- Ca2La2CuAgO8 in Amm2, on the lattice of Ba2La2CuAgO8: r2SCAN meta-GGA DOS near EF (about ±0.4 eV) 0.261 states/eV per atom